First-principles data

crystal	space group	theory	calculated minimum direct band gap [eV]
tetragonal Al2GaAs2Sb	I-4m2	DFT-r2SCAN	1.423